Formula, Symmetry, Method, Mean Ga NN distance [Å], Mean In NN distance [Å]
In3GaBNP4, "Cm, No. 8", DFT-PBEsol, 2.145, 2.406